Computed values

Pd4Au3Ga (I4/mmm) / r2SCAN meta-GGA / shear modulus 39.9 GPa / Young's modulus 111 GPa / Poisson ratio 0.39 / density 14.3 g/cm³ / hydrostatic bulk modulus 166 GPa / universal anisotropy index 2.5
BaCu2(PO4)2 (P-1) / r2SCAN meta-GGA / electron density of states mass 21 m_e / effective density of conduction states at 300 K 2.4e+21 per cm³ / distance to the next conduction band of its spin 3.43 eV / hole mass 5.1 m_e / hole density of states mass 5.5 m_e / effective density of valence states at 300 K 3.3e+20 per cm³
La5In2Ge (Pbam) / r2SCAN meta-GGA / mean Bader basin volume (La) 27.8 Å³ / mean Bader basin volume (In) 40.4 Å³ / mean Bader basin volume (Ge) 34.9 Å³
IrAl3 (Cmcm) / r2SCAN meta-GGA / interband ε2 (0.5 eV) 20 / interband ε2 (0.75 eV) 12 / interband ε2 (1 eV) 13 / interband ε2 (1.25 eV) 15 / interband ε2 (1.5 eV) 21 / interband ε2 (2 eV) 25